First-principles data

compound & space group & case & method & remark & result \\
\hline
ordered HfSnSe$_{1.5}$S$_{2.5}$ & Cm & - & PBE+D3(BJ) & - & ΔE$_{f}$ -0.98 eV atom⁻¹ \\
Co$_{2}$Ni$_{3}$ & Immm & - & PBEsol & - & calculated electronic band gap 0.00 eV \\
CoCu & C2/m & (100) surface, 4.1 Å film & PBE & - & magnetic moment 0.90 μB per atom \\
PtNiGeSi & P2$_{1}$ & (100)-oriented surface, 14.6 Å thick film & PBE & - & vacuum work function 4.66 eV \\
Cu$_{3}$Al$_{2}$ & C2/m & (001)-oriented surface, 12.9 Å thick film & PBEsol & doubtful: it includes the strain energy of another functional's geometry & surface energy 1.92 J/m2 \\
ordered In$_{0.5}$Ga$_{0.5}$S$_{0.25}$Se$_{0.75}$ & P3m1 & P$_{S}$ defect, 1 out of 4 & PBE+D3(BJ) & doubtful: the moment doesn't fit the electron count, so bands are partly filled on this k-mesh & total spin magnetic moment of the cell 0.555 μ_B; maximum spin magnetic moment on a single atom 0.065 μ_B \\
AgCuAl$_{2}$ & P-6m2 & - & PBEsol & - & N(E) within ~0.2 eV of E$_{F}$ 0.253 states/eV per atom; average v$_{F}$ 8.490 10⁵ m/s; isotropic shear modulus μ (Hill approximation) 42.24 GPa; Hill-averaged Young's modulus 112.9 GPa; elastic stiffness c11 165.3 GPa; elastic stiffness c12 88.85 GPa \\
ordered W$_{0.75}$Mo$_{0.25}$B$_{2}$ & P3m1 & neutral V$_{W}$ defect (site 2 of 3), supercell of 48 atoms & PBE & - & mean outward NN displacement Δr around the defect -0.048 angstrom; maximum host-atom displacement 0.097 angstrom \\